Computed values

Task: estimate the r²SCAN result for rhombohedral Co3V2O10 (space group R-3m).
Answer: ΔE_f -1.69 eV atom⁻¹